Calculations on F on O's site in amorphous Ga-Zn oxide (Ga:Zn = 1:1) (at an O site originally bonded to Ga at 1.83 Å, Ga at 1.84 Å, Zn at 1.98 Å, Fermi level at the conduction band minimum, against ½F2 and ½O2) with r2SCAN (remark: a learned potential made the glass; not checked against measurements; one site in one model; includes a lasting rearrangement of the glass) yield a formation energy (charge +1) of 0.14 eV. Calculations on an interstitial H atom close to the interface between Al2O3 and 4H-SiC(0001) (0.4 Å into the amorphous Al2O3 from interface 2, the C face, (000-1), of 4H-SiC against Al2O3, bonded to 1 C at charge +1, bonded to 1 C at charge -1, Fermi level at the VBM of 4H-SiC, against H2 molecules) with HISS (remark: one site in one model; not checked against measurements) yield a formation energy (charge +1) of -1.78 eV.